First-principles data

monoclinic FePO in P21/c, no. 14 was studied in HSE, where its cell volume per atom equals 11 Å^3/atom.

Within r²SCAN, LiNbO3-type TiZnO3 (+3.6% strain applied along the [0001] axis) is found to have a cell volume per atom of 10 Å^3/atom.